vdW-DF2 run on Zn3In3AsP2Te3 in Cm, monoclinic finished: energy of mixing from ZnInAsTe and ZnInPTe in the R3m structure = 0.235 meV/atom
WC run on Zn3In3As2PTe3 in Cm, monoclinic (remark: doubtful: it includes the strain energy of another functional's geometry) finished: energy of mixing from ZnInAsTe and ZnInPTe in the R3m structure = -0.005 meV/atom